crystal	space group	method	E_form [eV per atom]
tetragonal BaHfO₆SrZr	I-4	MACE-MPA-0 (machine-learned potential)	-3.5
monoclinic NbS₅Se₃W₃	Pm	rev-vdW-DF2	-0.7